Calculated properties

According to r2SCAN shifted to the HSE06 gap, TlNaSiF<sub>6</sub> in P312 has a long-wavelength refractive index of 1.46, a high-frequency dielectric constant ε<sub>∞</sub> of 2.14, a refractive index at a wavelength of 589 nm of 1.48, a long-wavelength Δn of 0.000, a birefringence Δn at 589 nm of 0.001 and a ν<sub>d</sub> of 50.

At the r2SCAN shifted to the HSE06 gap level, Dy<sub>3</sub>NS<sub>3</sub> in Pnma shows a long-wavelength refractive index of 2.51, a high-frequency dielectric constant ε<sub>∞</sub> of 6.30, a refractive index at a wavelength of 589 nm of 2.67, a long-wavelength Δn of 0.016, a birefringence Δn at 589 nm of 0.019 and a direct absorption edge (α = 1 μm⁻¹) of 2.79 eV.

At the r2SCAN+rVV10 shifted to the HSE06 gap level, C<sub>9</sub>H<sub>16</sub>N<sub>2</sub>O<sub>6</sub> in Cc shows a long-wavelength refractive index of 1.59, a high-frequency dielectric constant ε<sub>∞</sub> of 2.54, a refractive index at a wavelength of 589 nm of 1.61, a long-wavelength Δn of 0.083, a birefringence Δn at 589 nm of 0.088 and a ν<sub>d</sub> of 65.

According to r2SCAN+U shifted to the HSE06 gap, SnSc<sub>2</sub>FeO<sub>6</sub> in P1 has a long-wavelength refractive index of 2.04, a high-frequency dielectric constant ε<sub>∞</sub> of 4.18, a refractive index at a wavelength of 589 nm of 2.10, a long-wavelength Δn of 0.048, a birefringence Δn at 589 nm of 0.050 and a direct absorption edge (α = 1 μm⁻¹) of 3.35 eV.

According to r2SCAN+rVV10 shifted to the HSE06 gap, KBiS2 in R-3m has a long-wavelength refractive index of 2.73, a high-frequency dielectric constant ε<sub>∞</sub> of 7.45, a refractive index at a wavelength of 589 nm of 3.03, a long-wavelength Δn of 0.250, a birefringence Δn at 589 nm of 0.367 and a direct absorption edge (α = 1 μm⁻¹) of 2.70 eV.

At the r2SCAN shifted to the HSE06 gap level, Pr<sub>2</sub>CaB<sub>10</sub>O<sub>19</sub> in C2 shows a long-wavelength refractive index of 1.69, a high-frequency dielectric constant ε<sub>∞</sub> of 2.85, a refractive index at a wavelength of 589 nm of 1.70, a long-wavelength Δn of 0.052, a birefringence Δn at 589 nm of 0.055 and a ν<sub>d</sub> of 71.

According to r2SCAN+rVV10 shifted to the HSE06 gap, AcBa<sub>2</sub>KS<sub>4</sub> in P2/m has a long-wavelength refractive index of 2.12, a high-frequency dielectric constant ε<sub>∞</sub> of 4.49, a refractive index at a wavelength of 589 nm of 2.22, a long-wavelength Δn of 0.055, a birefringence Δn at 589 nm of 0.071 and a direct absorption edge (α = 1 μm⁻¹) of 3.18 eV.

At the r2SCAN+rVV10 shifted to the HSE06 gap level, In<sub>3</sub>Dy<sub>2</sub>NdSe<sub>6</sub> in C2/m shows a long-wavelength refractive index of 2.93, a high-frequency dielectric constant ε<sub>∞</sub> of 8.58, a refractive index at a wavelength of 589 nm of 3.43, a long-wavelength Δn of 0.160, a birefringence Δn at 589 nm of 0.392 and a direct absorption edge (α = 1 μm⁻¹) of 2.07 eV.

According to r2SCAN shifted to the HSE06 gap, NdCs<sub>3</sub>As<sub>2</sub>O<sub>6</sub> in P-3m1 has a long-wavelength refractive index of 1.83, a high-frequency dielectric constant ε<sub>∞</sub> of 3.35, a refractive index at a wavelength of 589 nm of 1.87, a long-wavelength Δn of 0.070, a birefringence Δn at 589 nm of 0.077 and a ν<sub>d</sub> of 29.

At the r2SCAN shifted to the HSE06 gap level, La<sub>5</sub>O<sub>4</sub>F<sub>7</sub> in C2 shows a long-wavelength refractive index of 1.77, a high-frequency dielectric constant ε<sub>∞</sub> of 3.12, a refractive index at a wavelength of 589 nm of 1.79, a long-wavelength Δn of 0.025, a birefringence Δn at 589 nm of 0.027 and a ν<sub>d</sub> of 56.

According to r2SCAN shifted to the HSE06 gap with spin–orbit coupling, BiCa<sub>4</sub>SbS in Cmcm has a long-wavelength refractive index of 2.99, a high-frequency dielectric constant ε<sub>∞</sub> of 8.96, a refractive index at a wavelength of 589 nm of 3.62, a long-wavelength Δn of 0.191, a birefringence Δn at 589 nm of 0.094 and a direct absorption edge (α = 1 μm⁻¹) of 1.42 eV.

According to r2SCAN shifted to the HSE06 gap, rorisite (CaClF) in P4/nmm has a long-wavelength refractive index of 1.70, a high-frequency dielectric constant ε<sub>∞</sub> of 2.88, a refractive index at a wavelength of 589 nm of 1.72, a long-wavelength Δn of 0.025, a birefringence Δn at 589 nm of 0.027 and a ν<sub>d</sub> of 57. In the lab, it shows a refractive index of 1.635 (rorisite, at 589 nm, along c).

At the r2SCAN+rVV10 shifted to the HSE06 gap level, ordered SnTe<sub>0.25</sub>S<sub>0.75</sub> in Pmn2<sub>1</sub> shows a long-wavelength refractive index of 4.37, a high-frequency dielectric constant ε<sub>∞</sub> of 19.1, a refractive index at a wavelength of 589 nm of 4.21, a long-wavelength Δn of 0.268, a birefringence Δn at 589 nm of 1.796 and a direct absorption edge (α = 1 μm⁻¹) of 0.82 eV.

According to r2SCAN+rVV10 shifted to the HSE06 gap, AuK<sub>3</sub>Cs<sub>2</sub>P<sub>2</sub> in P6<sub>3</sub>/mmc has a long-wavelength refractive index of 2.51, a high-frequency dielectric constant ε<sub>∞</sub> of 6.32, a refractive index at a wavelength of 589 nm of 2.64, a long-wavelength Δn of 0.671, a birefringence Δn at 589 nm of 0.582 and a direct absorption edge (α = 1 μm⁻¹) of 1.52 eV.

At the r2SCAN+U shifted to the HSE06 gap level, CrZnAc<sub>2</sub>O<sub>6</sub> in P4/mmm shows a long-wavelength refractive index of 2.24, a high-frequency dielectric constant ε<sub>∞</sub> of 5.01, a refractive index at a wavelength of 589 nm of 2.34, a long-wavelength Δn of 0.166, a birefringence Δn at 589 nm of 0.240 and a direct absorption edge (α = 1 μm⁻¹) of 2.59 eV.

At the r2SCAN shifted to the HSE06 gap with spin–orbit coupling level, SnMgPb<sub>2</sub>Cl<sub>8</sub> in P2/m shows a long-wavelength refractive index of 2.04, a high-frequency dielectric constant ε<sub>∞</sub> of 4.15, a refractive index at a wavelength of 589 nm of 2.13, a long-wavelength Δn of 0.046, a birefringence Δn at 589 nm of 0.042 and a ν<sub>d</sub> of 15.

At the r2SCAN+rVV10 shifted to the HSE06 gap level, C6H8N2O2S in P-1 shows a long-wavelength refractive index of 1.77, a high-frequency dielectric constant ε<sub>∞</sub> of 3.12, a refractive index at a wavelength of 589 nm of 1.81, a long-wavelength Δn of 0.398, a birefringence Δn at 589 nm of 0.461 and a ν<sub>d</sub> of 22.

At the r2SCAN shifted to the HSE06 gap level, yttrium vanadate (YVO<sub>4</sub>) in P4/nbm shows a long-wavelength refractive index of 2.20, a high-frequency dielectric constant ε<sub>∞</sub> of 4.83, a refractive index at a wavelength of 589 nm of 2.27, a long-wavelength Δn of 0.148, a birefringence Δn at 589 nm of 0.163 and a ν<sub>d</sub> of 23. In experiments on YVO4 (I41/amd), the size of the birefringence is 0.2268 (single crystal, at 589 nm, positive uniaxial). In experiments on YVO4 (zircon type, I41/amd), the refractive index is 1.98 (at 589 nm, synthetic).

According to r2SCAN+rVV10 shifted to the HSE06 gap, AcHBr<sub>2</sub> in P6<sub>3</sub>/mmc has a long-wavelength refractive index of 1.96, a high-frequency dielectric constant ε<sub>∞</sub> of 3.85, a refractive index at a wavelength of 589 nm of 2.01, a long-wavelength Δn of 0.072, a birefringence Δn at 589 nm of 0.081 and a ν<sub>d</sub> of 30.

At the r2SCAN shifted to the HSE06 gap level, LiLuNiSn in F-43m shows a long-wavelength refractive index of 4.54, a high-frequency dielectric constant ε<sub>∞</sub> of 20.6, a refractive index at a wavelength of 589 nm of 4.72, a direct absorption edge (α = 1 μm⁻¹) of 1.09 eV, a theoretical onset energy in excess of the band gap E<sub>g</sub> of 0.54 eV and a direct absorption edge (α = 10 μm⁻¹) of 1.14 eV.

According to r2SCAN shifted to the HSE06 gap, V<sub>4</sub>GdEu<sub>3</sub>O<sub>16</sub> in C222 has a long-wavelength refractive index of 1.95, a high-frequency dielectric constant ε<sub>∞</sub> of 3.81, a refractive index at a wavelength of 589 nm of 1.99, a long-wavelength Δn of 0.168, a birefringence Δn at 589 nm of 0.190 and a ν<sub>d</sub> of 31.

According to r2SCAN+rVV10 shifted to the HSE06 gap, YKTeSe in R3m has a long-wavelength refractive index of 2.39, a high-frequency dielectric constant ε<sub>∞</sub> of 5.69, a refractive index at a wavelength of 589 nm of 2.60, a long-wavelength Δn of 0.143, a birefringence Δn at 589 nm of 0.241 and a direct absorption edge (α = 1 μm⁻¹) of 3.05 eV.

According to r2SCAN shifted to the HSE06 gap, TaAgO<sub>2</sub>F<sub>2</sub> in P2<sub>1</sub>/m has a long-wavelength refractive index of 1.84, a high-frequency dielectric constant ε<sub>∞</sub> of 3.38, a refractive index at a wavelength of 589 nm of 1.87, a long-wavelength Δn of 0.192, a birefringence Δn at 589 nm of 0.209 and a ν<sub>d</sub> of 37.

At the r2SCAN+U shifted to the HSE06 gap level, VCa<sub>2</sub>NaF<sub>8</sub> in Cmmm shows a long-wavelength refractive index of 1.43, a high-frequency dielectric constant ε<sub>∞</sub> of 2.03, a refractive index at a wavelength of 589 nm of 1.43, a long-wavelength Δn of 0.047, a birefringence Δn at 589 nm of 0.049 and a ν<sub>d</sub> of 82.

At the r2SCAN shifted to the HSE06 gap level, CoLiSe<sub>2</sub> in P-3m1 shows a long-wavelength refractive index of 3.49, a high-frequency dielectric constant ε<sub>∞</sub> of 12.2, a refractive index at a wavelength of 589 nm of 4.49, a long-wavelength Δn of 0.518, a birefringence Δn at 589 nm of 1.643 and a direct absorption edge (α = 1 μm⁻¹) of 1.74 eV.

According to r2SCAN+rVV10 shifted to the HSE06 gap, RaThP2 in R-3m has a long-wavelength refractive index of 3.31, a high-frequency dielectric constant ε<sub>∞</sub> of 11.0, a refractive index at a wavelength of 589 nm of 3.21, a long-wavelength Δn of 0.096, a birefringence Δn at 589 nm of 0.311 and a direct absorption edge (α = 1 μm⁻¹) of 1.00 eV.

According to r2SCAN shifted to the HSE06 gap, TiLa<sub>6</sub>Ge<sub>2</sub>S<sub>14</sub> in P3 has a long-wavelength refractive index of 2.58, a high-frequency dielectric constant ε<sub>∞</sub> of 6.66, a refractive index at a wavelength of 589 nm of 2.68, a long-wavelength Δn of 0.029, a birefringence Δn at 589 nm of 0.110 and a direct absorption edge (α = 1 μm⁻¹) of 1.55 eV.

At the r2SCAN shifted to the HSE06 gap level, K<sub>2</sub>BiWO<sub>8</sub>P in Ibca shows a long-wavelength refractive index of 1.78, a high-frequency dielectric constant ε<sub>∞</sub> of 3.19, a refractive index at a wavelength of 589 nm of 1.82, a long-wavelength Δn of 0.033, a birefringence Δn at 589 nm of 0.034 and a ν<sub>d</sub> of 36.

At the r2SCAN shifted to the HSE06 gap level, Pb<sub>5</sub>P<sub>3</sub>O<sub>12</sub>Br in P6<sub>3</sub>/m shows a long-wavelength refractive index of 2.03, a high-frequency dielectric constant ε<sub>∞</sub> of 4.11, a refractive index at a wavelength of 589 nm of 2.08, a long-wavelength Δn of 0.006, a birefringence Δn at 589 nm of 0.007 and a ν<sub>d</sub> of 29.

At the r2SCAN shifted to the HSE06 gap level, MgBa<sub>2</sub>B<sub>2</sub>S<sub>6</sub> in R-3m shows a long-wavelength refractive index of 2.21, a high-frequency dielectric constant ε<sub>∞</sub> of 4.89, a refractive index at a wavelength of 589 nm of 2.31, a long-wavelength Δn of 0.328, a birefringence Δn at 589 nm of 0.397 and a direct absorption edge (α = 1 μm⁻¹) of 3.36 eV.

At the r2SCAN+U shifted to the HSE06 gap level, CeSrKCl<sub>6</sub> in P-31c shows a long-wavelength refractive index of 1.54, a high-frequency dielectric constant ε<sub>∞</sub> of 2.38, a refractive index at a wavelength of 589 nm of 1.56, a long-wavelength Δn of 0.023, a birefringence Δn at 589 nm of 0.024 and a ν<sub>d</sub> of 61.

At the r2SCAN+rVV10 shifted to the HSE06 gap level, ZrY<sub>2</sub>Cs<sub>2</sub>S<sub>6</sub> in C2/m shows a long-wavelength refractive index of 2.22, a high-frequency dielectric constant ε<sub>∞</sub> of 4.91, a refractive index at a wavelength of 589 nm of 2.35, a long-wavelength Δn of 0.122, a birefringence Δn at 589 nm of 0.168 and a ν<sub>d</sub> of 11.